First-principles data

Task: estimate the r2SCAN result for the (110) Ti₃TaRu₄ surface in P4/mmm (film 10.9 angstroms in thickness).
Answer: γ_surf 2.62 J/m²